DFT results

With HISS, we obtain for a stack of Al-doped HfO2/SiO2 on Si(001) (interface 1, the upper (001) face of Si against SiO2) (remark: one small model of the interface; the same calculation in HSE06 missed its lab check) a valence band offset (VBM of Si less that of amorphous SiO2) of 4.11 eV and a conduction band offset (CBM of amorphous SiO2 less that of Si) of 3.02 eV.